gas-phase reaction Al(CH$_{3}$)$_{3}$ + HBr → Al(CH$_{3}$)$_{2}$Br + CH$_{4}$
functional: CCSD(T)//ωB97X-D3(BJ)
enthalpy change from reactants to products at 298 K: -174.1 kJ mol⁻¹

the gas-phase ligand exchange WHBr4 + BH3 → WH2Br3 + BH2Br
functional: PW6B95-D3(BJ)//ωB97X-D3(BJ)
remark: not checked against measurements; strong spin-orbit coupling is left out
enthalpy change from reactants to products at 298 K: -0.7 kJ mol⁻¹

gas-phase SiH$_{2}$Cl$_{2}$ activation by IrH(PF$_{3}$)$_{3}$ through oxidative addition to yield IrH(SiH$_{2}$Cl)Cl(PF$_{3}$)$_{3}$
functional: PBE0-D3(BJ)//ωB97X-D3(BJ)
remark: the same calculation in ωB97M-V missed its lab check on transition metals' reaction enthalpies; the path may end in a higher isomer of the product
enthalpy change from reactants to products at 298 K: -74.7 kJ mol⁻¹

the gas-phase protolysis RhH(CO)4 + CH3SH → Rh(CH3S)(CO)4 + H2
functional: ωB97M-V//ωB97X-D3(BJ)
remark: this method missed its lab check on transition metals' reaction enthalpies
enthalpy change from reactants to products at 298 K: 19.2 kJ mol⁻¹
molar Gibbs energy change on reaction at 100 °C and a pressure of 1 bar: 35.8 kJ mol⁻¹
molar Gibbs energy change on reaction at 200 °C and a pressure of 1 bar: 40.4 kJ mol⁻¹
molar Gibbs energy change on reaction at 300 °C and a pressure of 1 bar: 44.7 kJ mol⁻¹
molar Gibbs energy change on reaction at 400 °C and a pressure of 1 bar: 48.9 kJ mol⁻¹

gas-phase reaction Ru(tmm)(CO)2 + C6H5OH → RuH(OC6H5)(tmm)(CO)2, second reactant: a molecular model of a phenolic hydroxyl; surface modeled: an oxidised carbon mask, or a resist; tmm: trimethylenemethane
functional: PBE0-D3(BJ)//ωB97X-D3(BJ)
remark: not checked against measurements; a species has a lower, rearranged form; a species is a high-lying triplet, not what would really form
enthalpy change from reactants to products at 298 K: 127.2 kJ mol⁻¹

gas-phase reaction BBr₃ + (CH₃)₂NNH₂ → BBr₂NHN(CH₃)₂ + HBr
functional: PBE0-D3(BJ)//ωB97X-D3(BJ)
enthalpy change from reactants to products at 298 K: -70.6 kJ mol⁻¹

the gas-phase ligand exchange W(CH3)6 + SiH2Cl2 → W(CH3)5Cl + SiH2ClCH3
functional: ωB97M-V//ωB97X-D3(BJ)
remark: not checked against measurements
enthalpy change from reactants to products at 298 K: -65.8 kJ mol⁻¹
molar Gibbs energy change on reaction at 100 °C and a pressure of 1 bar: -68.6 kJ mol⁻¹
molar Gibbs energy change on reaction at 200 °C and a pressure of 1 bar: -69.1 kJ mol⁻¹
molar Gibbs energy change on reaction at 300 °C and a pressure of 1 bar: -69.6 kJ mol⁻¹
molar Gibbs energy change on reaction at 400 °C and a pressure of 1 bar: -70.0 kJ mol⁻¹

gas-phase reaction AlF$_{2}$I + HI → AlFI$_{2}$ + HF
functional: CCSD(T)//ωB97X-D3(BJ)
enthalpy change from reactants to products at 298 K: 36.6 kJ mol⁻¹